DFT results

## NiHf$_{2}$C [Cmcm, orthorhombic]
PET-OMat-S (machine-learned potential) results
shear modulus (Hill average): 92.01 GPa
Young's modulus (Hill average): 235.7 GPa
Poisson's ratio (Hill average): 0.281
longitudinal speed of sound in a polycrystal: 4.963 km/s
transverse speed of sound in a polycrystal: 2.741 km/s
elastic Debye temperature: 372.9 K

## Al$_{3}$Sr$_{2}$ [Cmcm, orthorhombic]
PET-OMAD-S (machine-learned potential) results
shear modulus (Hill average): 20.41 GPa
Young's modulus (Hill average): 50.07 GPa
highest zone-centre vibration of the computed cell: 338.2 cm⁻¹
Poisson's ratio (Hill average): 0.227
longitudinal speed of sound in a polycrystal: 4.406 km/s
transverse speed of sound in a polycrystal: 2.619 km/s

## ZrTi2N4 [Cmcm]
PET-OMat-S (machine-learned potential) results
shear modulus (Hill average): 150.7 GPa
Young's modulus (Hill average): 375.0 GPa
Poisson's ratio (Hill average): 0.244
longitudinal speed of sound in a polycrystal: 9.010 km/s
transverse speed of sound in a polycrystal: 5.243 km/s
elastic Debye temperature: 790.5 K

## NiMnCo$_{6}$Fe$_{8}$ [Fmmm, orthorhombic]
MEAM (force field) results
shear modulus (Hill average): 75.95 GPa
Young's modulus (Hill average): 202.6 GPa
highest zone-centre vibration of the computed cell: 302.5 cm⁻¹
energy of mixing from Fe4Co3Ni and Fe4Co3Mn in the Pmmm structure: -7.389 meV/atom
Poisson's ratio (Hill average): 0.334
longitudinal speed of sound in a polycrystal: 6.119 km/s

## CrPt3 [P63/mmc]
MACE-MPA-0 (machine-learned potential) results
shear modulus (Hill average): 94.23 GPa
Young's modulus (Hill average): 248.9 GPa
elastic constant C11: 393.5 GPa
elastic constant C12: 178.6 GPa
elastic constant C13: 144.7 GPa
elastic constant C33: 365.5 GPa

## VCaGe$_{3}$ [P6$_{3}$/mmc, hexagonal]
PET-OMAD-S (machine-learned potential) results
shear modulus (Hill average): 42.32 GPa
Young's modulus (Hill average): 110.4 GPa
elastic constant C11: 162.7 GPa
elastic constant C12: 84.20 GPa
elastic constant C13: 50.36 GPa
elastic constant C33: 153.9 GPa

## GaLuC [P2$_{1}$/m, monoclinic]
PET-MAD-S 1.6 (machine-learned potential) results
shear modulus (Hill average): 89.23 GPa
Young's modulus (Hill average): 210.8 GPa
Poisson's ratio (Hill average): 0.181
longitudinal speed of sound in a polycrystal: 4.892 km/s
transverse speed of sound in a polycrystal: 3.052 km/s
elastic Debye temperature: 407.5 K

## ordered LaSe$_{1.5}$S$_{0.5}$ [Imm2, orthorhombic]
MACE-MPA-0+D3(BJ) (machine-learned potential) results
shear modulus (Hill average): 21.70 GPa
Young's modulus (Hill average): 56.89 GPa
highest zone-centre vibration of the computed cell: 356.6 cm⁻¹
energy of mixing from LaSe2 and LaS2 in the Immm structure: 40.26 meV/atom
Poisson's ratio (Hill average): 0.311
longitudinal speed of sound in a polycrystal: 3.801 km/s